Simulation summary

oxygen interstitial close to the amorphous SiO<sub>2</sub>/amorphous InGaZnO<sub>4</sub> interface (1.6 Å into the amorphous SiO2 from interface 2, bonded to 2 O at charge +2, bonded to 2 Si at charge -2) was studied in r²SCAN (remark: one site in one model; one charge is only metastable; not converged with the cell's size; its depth differs with its charge; the same calculation in HSE06 missed its lab check), where its (+1/0) charge transition level above the VBM of amorphous InGaZnO<sub>4</sub> equals -1.28 eV.

Within HSE, V_O with added S near the a-Al<sub>2</sub>O<sub>3</sub>/a-InGaZnO<sub>4</sub> interface (0.7 Å into the amorphous InGaZnO4 from interface 2) (remark: one site in one model; a metastable level; the glass itself may hold the carrier; this method missed its lab check) is found to have a (+1/0) charge transition level above the VBM of amorphous InGaZnO<sub>4</sub> of 0.98 eV.